Calculated properties

According to r2SCAN, Zn2SnSiP4 (I-4) has a mass-specific isochoric heat capacity at 298 K of 0.430 J/g·K. According to r2SCAN, Zr3O3N2 (Cm, No. 8) has a mass-specific isochoric heat capacity at 298 K of 0.429 J/g·K. At the r2SCAN level, Cu2CdSiTeS3 (Cm, No. 8) shows a mass-specific isochoric heat capacity at 298 K of 0.368 J/g·K. According to r2SCAN+U, MnP4O11 (P2_1/c, No. 14) has a mass-specific isochoric heat capacity at 298 K of 0.701 J/g·K. At the r2SCAN+U level, olivine lithium cobalt arsenate shows a mass-specific isochoric heat capacity at 298 K of 0.635 J/g·K. At the r2SCAN level, potassium beryllium phosphate (Pna2_1, No. 33) shows a mass-specific isochoric heat capacity at 298 K of 0.772 J/g·K. According to r2SCAN, wolframite-type gallium orthoniobate has a mass-specific isochoric heat capacity at 298 K of 0.489 J/g·K. According to r2SCAN, Na2Sb2(C2O4)F6 (C2/c, No. 15) has a mass-specific isochoric heat capacity at 298 K of 0.615 J/g·K.